Relaxed structures from a DFT study of the N vacancy at the perfect screw dislocation in BN (F-43m)

They can include metastable forms and reference structures, such as a clean host or a free molecule. Learned potentials proposed many of the starting structures, and made any amorphous part.

The defect in the perfect supercell (B288N287, charge -2, net moment 0.8 μB), relaxed in r2SCAN:
575
Lattice="13.2641 -12.5055 0 13.2641 12.5055 0 0 0 10.2107" pbc="T T T"
B 13.263 -12.503 0.012
N 13.267 -10.937 0.008
B 14.737 -10.42 0.003
N 14.738 -8.856 0
N 10.322 -8.844 0.009
B 11.792 -8.33 0.004
N 7.37 -6.769 0.005
N 11.791 -6.767 0.002
B 8.843 -6.249 0.003
N 8.843 -4.685 0.002
B 5.894 -4.167 0.003
B 10.318 -4.165 0
N 5.894 -2.603 0.002
B 2.944 -2.084 0.004
B 7.369 -2.081 0
N 2.947 -0.52 0.004
N 20.67 -0.474 0.033
N 25.062 -0.511 0.019
B 4.42 0.002 0.001
B 22.124 0.054 0.03
N 17.695 1.559 0.001
N 22.119 1.6 0.024
B 19.171 2.078 0.005
B 23.589 2.101 0.014
N 14.742 3.647 -0.001
N 19.164 3.648 0.006
B 16.216 4.166 0.002
B 20.636 4.172 0.007
N 16.214 5.731 0.003
B 13.261 6.256 0
B 17.687 6.252 0.004
N 13.26 7.818 0.003
N 17.685 7.817 0.004
B 14.733 8.337 0.004
N 14.735 9.901 0.007
B 11.789 10.428 0.021
N 23.602 -2.582 0.062
B 21.381 -4.14 1.238
B 18.481 -2.089 1.236
B 12.529 -10.416 1.284
N 12.53 -8.852 1.281
N 16.949 -8.856 1.272
B 9.581 -8.329 1.284
B 14.001 -8.333 1.277
N 9.581 -6.766 1.281
N 14.002 -6.771 1.274
N 18.424 -6.77 1.264
B 6.632 -6.25 1.281
B 11.054 -6.247 1.278
B 15.477 -6.249 1.27
B 19.901 -6.238 1.256
N 6.632 -4.687 1.28
N 11.054 -4.685 1.276
N 15.478 -4.688 1.267
N 19.905 -4.68 1.252
B 8.105 -4.165 1.278
B 12.529 -4.165 1.273
B 16.961 -4.166 1.258
N 3.684 -2.605 1.281
N 8.106 -2.602 1.276
N 12.53 -2.603 1.272
N 16.973 -2.607 1.257
N 21.414 -2.584 1.315
B 5.157 -2.082 1.279
B 9.581 -2.081 1.274
B 14.009 -2.084 1.269
B 22.876 -2.078 1.333
N 0.741 -0.518 1.286
N 5.158 -0.519 1.277
N 9.581 -0.518 1.273
N 14.008 -0.521 1.271
N 18.443 -0.523 1.27
N 22.862 -0.5 1.31
B 2.21 0.002 1.282
B 6.632 0.003 1.274
B 11.056 0.004 1.272
B 15.487 -0.003 1.27
B 19.914 0.005 1.285
B 24.325 0.01 1.297
N 2.212 1.565 1.279
N 6.633 1.566 1.272
N 11.056 1.566 1.27
N 15.482 1.561 1.274
N 19.904 1.574 1.29
N 24.325 1.575 1.29
B 3.684 2.087 1.275
B 8.107 2.091 1.27
B 12.531 2.087 1.271
B 16.958 2.079 1.276
B 21.375 2.1 1.294
N 12.53 3.649 1.272
N 16.954 3.646 1.279
N 8.106 3.654 1.265
N 21.372 3.66 1.288
B 5.16 4.175 1.268
B 9.577 4.185 1.26
B 14.003 4.17 1.275
B 18.426 4.167 1.282
N 14.002 5.732 1.276
N 18.424 5.733 1.281
N 9.574 5.752 1.254
B 11.047 6.266 1.268
B 15.474 6.253 1.279
N 11.05 7.823 1.275
N 15.474 7.816 1.28
B 12.521 8.342 1.28
B 16.946 8.337 1.28
N 12.537 9.904 1.294
B 14.001 10.422 1.288
B 16.212 -8.335 2.549
N 16.212 -6.773 2.545
B 17.689 -6.25 2.54
N 13.265 -4.687 2.548
N 17.69 -4.69 2.537
B 14.743 -4.168 2.543
B 19.172 -4.165 2.528
N 14.746 -2.605 2.542
N 19.176 -2.606 2.536
B 11.794 -2.082 2.548
B 16.231 -2.087 2.537
N 11.794 -0.519 2.548
N 16.223 -0.524 2.546
B 8.845 0.004 2.549
B 13.271 0 2.547
B 17.702 -0.009 2.548
N 8.844 1.566 2.546
N 13.269 1.564 2.548
B 5.896 2.087 2.548
B 10.319 2.089 2.544
N 5.896 3.649 2.545
N 10.317 3.652 2.541
B 7.371 4.174 2.54
B 11.792 4.173 2.546
N 7.37 5.734 2.536
N 11.791 5.733 2.547
B 8.845 6.263 2.533
N 8.848 7.82 2.532
N 13.267 -10.939 2.561
B 14.738 -10.42 2.556
N 10.319 -8.851 2.561
N 14.738 -8.856 2.553
B 11.791 -8.333 2.557
N 7.369 -6.769 2.559
N 11.791 -6.769 2.554
B 13.265 -6.25 2.55
B 8.843 -6.249 2.557
N 8.842 -4.685 2.554
B 5.895 -4.167 2.556
B 10.317 -4.165 2.552
N 5.894 -2.603 2.555
N 10.318 -2.602 2.55
N 23.603 -2.601 2.591
B 2.947 -2.084 2.559
B 7.369 -2.082 2.553
B 20.651 -2.082 2.554
N 2.948 -0.52 2.558
N 7.369 -0.519 2.551
N 20.644 -0.515 2.569
N 25.063 -0.516 2.571
B 0.002 0.001 2.564
B 4.42 0.001 2.554
B 22.117 0.006 2.575
N 4.421 1.564 2.552
N 17.694 1.56 2.555
N 22.112 1.573 2.57
B 14.745 2.082 2.551
B 19.168 2.083 2.562
B 23.584 2.089 2.565
N 14.742 3.646 2.552
N 19.163 3.65 2.562
B 16.217 4.166 2.555
B 20.635 4.172 2.562
N 16.214 5.731 2.556
B 13.264 6.254 2.552
B 17.687 6.251 2.557
N 13.265 7.816 2.557
N 17.685 7.816 2.557
B 10.321 8.338 2.554
B 14.737 8.337 2.558
N 14.741 9.9 2.562
B 11.801 10.422 2.575
B 12.526 -10.421 3.837
N 12.527 -8.856 3.833
N 16.947 -8.859 3.825
B 9.58 -8.335 3.837
B 14 -8.336 3.829
N 9.579 -6.77 3.833
N 14 -6.773 3.826
N 18.422 -6.776 3.817
B 6.632 -6.251 3.835
B 11.053 -6.25 3.83
B 15.474 -6.252 3.822
N 6.632 -4.687 3.833
N 11.053 -4.686 3.828
N 15.474 -4.691 3.819
N 19.898 -4.694 3.807
B 8.105 -4.166 3.831
B 12.528 -4.166 3.825
B 16.952 -4.17 3.814
B 21.375 -4.172 3.804
N 3.683 -2.605 3.835
N 8.106 -2.603 3.829
N 12.53 -2.603 3.823
N 16.954 -2.609 3.815
N 21.377 -2.609 3.829
B 5.156 -2.083 3.832
B 9.581 -2.081 3.827
B 14.008 -2.084 3.821
B 18.433 -2.091 3.814
N 0.738 -0.521 3.84
N 5.158 -0.52 3.83
N 9.581 -0.519 3.825
N 14.007 -0.521 3.824
N 18.431 -0.526 3.829
B 2.208 0 3.835
B 6.632 0.002 3.828
B 11.056 0.003 3.824
B 15.485 -0.003 3.825
B 19.907 -0.006 3.843
B 24.318 -0.001 3.847
N 2.21 1.563 3.832
N 6.632 1.564 3.825
N 11.056 1.565 3.822
N 15.482 1.561 3.828
N 19.903 1.561 3.842
N 24.319 1.566 3.841
B 3.683 2.085 3.828
B 8.106 2.087 3.821
B 12.531 2.086 3.825
B 16.957 2.078 3.832
B 21.374 2.083 3.844
N 8.107 3.646 3.818
N 12.53 3.648 3.825
N 16.953 3.644 3.833
N 21.372 3.651 3.84
B 5.158 4.17 3.82
B 9.581 4.171 3.816
B 14.003 4.169 3.828
B 18.426 4.165 3.837
N 9.583 5.727 3.812
N 14.002 5.731 3.83
N 18.424 5.731 3.835
B 6.634 6.253 3.811
B 11.054 6.253 3.823
B 15.474 6.252 3.833
N 11.058 7.813 3.829
N 15.475 7.815 3.835
B 12.527 8.337 3.836
B 16.947 8.337 3.834
N 12.533 9.9 3.847
B 14 10.42 3.842
B 22.849 -2.087 3.855
N 22.849 -0.52 3.852
N 13.262 -10.943 5.113
B 14.735 -10.423 5.109
N 10.316 -8.857 5.113
N 14.735 -8.859 5.105
B 11.788 -8.338 5.11
B 16.209 -8.339 5.101
N 7.369 -6.772 5.111
N 11.788 -6.772 5.106
N 16.207 -6.777 5.098
B 8.842 -6.252 5.109
B 13.262 -6.253 5.103
B 17.683 -6.256 5.093
N 8.842 -4.687 5.107
N 13.261 -4.689 5.1
N 17.679 -4.697 5.088
B 5.894 -4.168 5.109
B 10.317 -4.166 5.105
B 14.737 -4.17 5.096
B 19.158 -4.179 5.083
N 5.894 -2.604 5.108
N 10.318 -2.603 5.103
N 14.738 -2.607 5.096
N 19.158 -2.616 5.088
N 23.579 -2.611 5.126
B 2.943 -2.085 5.113
B 7.369 -2.082 5.106
B 11.794 -2.083 5.101
B 16.217 -2.09 5.096
B 20.638 -2.101 5.104
N 2.946 -0.522 5.111
N 7.369 -0.52 5.104
N 11.794 -0.519 5.101
N 16.219 -0.526 5.102
N 20.64 -0.536 5.122
N 25.052 -0.523 5.122
B 4.419 0 5.107
B 8.844 0.002 5.101
B 13.271 0 5.101
B 17.701 -0.011 5.109
B 22.109 -0.012 5.13
N 4.42 1.562 5.104
N 8.844 1.563 5.099
N 13.268 1.563 5.102
N 17.694 1.556 5.111
N 22.109 1.56 5.121
B 5.894 2.084 5.101
B 10.32 2.086 5.099
B 14.745 2.082 5.104
B 19.17 2.069 5.12
B 23.58 2.081 5.119
N 5.894 3.644 5.097
N 10.319 3.645 5.096
N 14.741 3.646 5.105
N 19.164 3.642 5.115
B 7.37 4.167 5.093
B 11.792 4.17 5.101
B 16.216 4.165 5.109
B 20.636 4.166 5.115
N 7.368 5.722 5.087
N 11.791 5.731 5.102
N 16.213 5.73 5.109
B 8.846 6.243 5.083
B 13.263 6.253 5.107
B 17.687 6.251 5.111
N 8.846 7.795 5.068
N 13.263 7.816 5.112
N 17.685 7.816 5.11
B 10.317 8.333 5.105
B 14.734 8.336 5.113
N 14.734 9.899 5.117
B 11.782 10.416 5.126
B 13.259 12.503 5.117
N 19.883 -4.713 6.348
B 21.375 -4.2 6.327
N 21.364 -2.653 6.343
B 12.521 -10.425 6.39
N 12.524 -8.858 6.386
N 16.944 -8.863 6.377
B 9.578 -8.338 6.389
B 13.997 -8.339 6.382
N 9.579 -6.771 6.385
N 13.996 -6.776 6.378
N 18.415 -6.785 6.368
B 6.632 -6.252 6.386
B 11.052 -6.251 6.383
B 15.469 -6.256 6.374
N 6.632 -4.688 6.385
N 11.052 -4.687 6.381
N 15.465 -4.694 6.37
B 8.105 -4.166 6.383
B 12.527 -4.167 6.378
B 16.937 -4.177 6.365
N 3.682 -2.606 6.387
N 8.106 -2.603 6.382
N 12.529 -2.604 6.377
N 16.942 -2.614 6.367
B 5.156 -2.083 6.385
B 9.58 -2.081 6.38
B 14.005 -2.085 6.376
B 18.424 -2.102 6.372
B 22.822 -2.104 6.42
N 0.731 -0.523 6.393
N 5.157 -0.521 6.383
N 9.581 -0.519 6.378
N 14.006 -0.522 6.378
N 18.433 -0.538 6.387
N 22.838 -0.532 6.406
B 19.92 -0.052 6.42
B 2.204 -0.002 6.388
B 6.631 0.001 6.38
B 11.056 0.003 6.378
B 15.484 -0.004 6.38
B 24.306 -0.009 6.402
N 19.907 1.542 6.401
N 2.207 1.561 6.385
N 6.631 1.562 6.378
N 11.056 1.565 6.377
N 15.481 1.56 6.381
N 24.315 1.561 6.394
B 3.68 2.082 6.381
B 8.106 2.086 6.375
B 12.53 2.086 6.378
B 16.957 2.077 6.386
B 21.373 2.074 6.4
N 8.105 3.644 6.371
N 12.529 3.648 6.379
N 16.953 3.644 6.385
N 21.371 3.646 6.391
B 5.154 4.165 6.373
B 9.58 4.169 6.37
B 14.002 4.169 6.382
B 18.427 4.164 6.389
N 9.58 5.722 6.364
N 14.001 5.731 6.384
N 18.424 5.731 6.387
B 6.626 6.244 6.361
B 11.048 6.257 6.379
B 15.474 6.252 6.386
N 11.046 7.817 6.384
N 15.473 7.815 6.388
B 12.513 8.339 6.391
B 16.945 8.337 6.387
N 12.507 9.899 6.404
B 13.984 10.419 6.397
N 16.202 -6.783 7.65
B 17.673 -6.265 7.644
N 17.657 -4.712 7.634
B 19.116 -4.201 7.628
N 19.128 -2.654 7.625
N 5.892 3.643 7.65
B 7.367 4.168 7.646
N 7.362 5.721 7.638
B 8.837 6.252 7.637
N 8.828 7.789 7.598
N 13.26 -10.944 7.665
B 14.733 -10.424 7.661
N 10.316 -8.855 7.665
N 14.733 -8.861 7.658
B 11.789 -8.336 7.662
B 16.206 -8.341 7.654
N 7.37 -6.771 7.663
N 11.789 -6.771 7.659
B 8.843 -6.25 7.662
B 13.262 -6.253 7.656
N 8.842 -4.686 7.659
N 13.262 -4.689 7.654
B 5.894 -4.167 7.661
B 10.317 -4.166 7.657
B 14.737 -4.17 7.651
N 5.894 -2.604 7.66
N 10.317 -2.602 7.656
N 14.74 -2.607 7.652
N 23.505 -2.608 7.709
B 20.651 -2.41 7.687
B 2.942 -2.085 7.664
B 7.369 -2.082 7.658
B 11.794 -2.082 7.655
B 16.222 -2.091 7.652
N 20.662 -0.592 7.709
N 2.944 -0.522 7.662
N 7.369 -0.519 7.657
N 11.793 -0.519 7.654
N 16.22 -0.526 7.656
N 25.042 -0.522 7.678
B 4.418 -0.001 7.659
B 8.844 0.003 7.655
B 13.271 0 7.654
B 17.705 -0.015 7.663
B 22.101 -0.029 7.695
B 26.517 -0.006 7.67
N 4.419 1.561 7.657
N 8.844 1.565 7.653
N 13.268 1.563 7.655
N 17.694 1.556 7.662
N 22.108 1.56 7.675
B 5.894 2.085 7.654
B 10.318 2.088 7.653
B 14.745 2.082 7.657
B 19.172 2.071 7.669
B 23.578 2.08 7.671
N 14.741 3.646 7.658
N 19.164 3.644 7.665
N 10.317 3.65 7.651
B 11.79 4.173 7.655
B 16.216 4.165 7.661
B 20.635 4.167 7.665
N 11.788 5.735 7.656
N 16.213 5.731 7.661
B 13.26 6.255 7.66
B 17.686 6.251 7.662
N 13.258 7.817 7.664
N 17.685 7.816 7.662
B 14.731 8.336 7.664
B 10.281 8.354 7.666
N 14.731 9.899 7.667
B 11.733 10.418 7.696
B 21.225 -4.038 8.68
B 12.526 -10.416 8.943
N 12.528 -8.853 8.938
N 16.944 -8.862 8.93
B 9.58 -8.332 8.941
B 13.999 -8.335 8.935
N 9.58 -6.768 8.938
N 13.999 -6.773 8.932
N 18.413 -6.784 8.92
B 6.632 -6.251 8.939
B 15.472 -6.253 8.929
B 19.887 -6.253 8.913
B 11.053 -6.249 8.935
N 6.632 -4.687 8.937
N 11.053 -4.686 8.934
N 15.471 -4.692 8.927
N 19.855 -4.717 8.885
B 8.105 -4.165 8.935
B 12.528 -4.166 8.932
B 16.948 -4.172 8.923
N 3.682 -2.605 8.938
N 8.106 -2.602 8.934
N 12.529 -2.603 8.931
N 16.957 -2.613 8.925
B 5.156 -2.083 8.936
B 9.581 -2.081 8.933
B 14.007 -2.085 8.929
B 18.462 -2.105 8.925
N 0.733 -0.521 8.943
N 5.157 -0.52 8.935
N 9.581 -0.518 8.931
N 14.007 -0.521 8.93
N 18.442 -0.534 8.934
B 2.205 -0.001 8.939
B 6.631 0.003 8.933
B 11.056 0.003 8.93
B 15.486 -0.004 8.931
B 19.93 -0.03 8.945
N 2.208 1.562 8.937
N 6.632 1.565 8.931
N 11.056 1.566 8.93
N 15.481 1.561 8.933
N 19.908 1.559 8.944
N 24.324 1.576 8.949
B 3.681 2.084 8.934
B 8.106 2.09 8.928
B 12.53 2.087 8.931
B 16.958 2.078 8.936
B 21.374 2.087 8.945
N 12.529 3.65 8.931
N 16.953 3.645 8.937
N 8.105 3.651 8.925
N 21.372 3.654 8.942
B 5.154 4.168 8.926
B 9.576 4.181 8.927
B 14.002 4.17 8.934
B 18.427 4.165 8.939
N 9.574 5.743 8.919
N 14.001 5.732 8.935
N 18.424 5.732 8.938
B 11.043 6.268 8.929
B 15.473 6.253 8.937
N 11.04 7.826 8.935
N 15.473 7.816 8.939
B 12.51 8.343 8.94
B 16.945 8.337 8.938
N 12.514 9.903 8.95
B 13.988 10.421 8.943
N 22.857 -0.471 8.984
B 24.315 0.009 8.956
B 22.664 -1.987 9.2
B 16.211 -8.335 10.207
N 16.211 -6.773 10.204
B 13.265 -6.249 10.209
B 17.689 -6.248 10.198
N 13.264 -4.687 10.207
N 17.69 -4.689 10.194
B 14.742 -4.168 10.204
B 19.185 -4.151 10.174
N 10.318 -2.602 10.209
N 14.744 -2.606 10.204
N 19.234 -2.609 10.159
B 11.794 -2.082 10.207
B 16.23 -2.09 10.199
B 20.963 -1.989 10.178
N 7.369 -0.518 10.209
N 11.794 -0.519 10.206
N 16.223 -0.524 10.205
B 8.844 0.004 10.207
B 13.271 0 10.206
B 17.707 -0.011 10.205
N 4.421 1.564 10.21
N 8.844 1.567 10.205
N 13.269 1.564 10.207
B 5.895 2.088 10.206
B 10.319 2.091 10.205
B 14.745 2.082 10.209
N 5.895 3.65 10.203
N 10.316 3.654 10.202
B 7.371 4.181 10.199
B 11.79 4.175 10.205
N 7.366 5.743 10.191
N 11.788 5.737 10.206
B 8.828 6.307 10.173
N 8.819 7.89 10.158
B 10.29 8.366 10.203
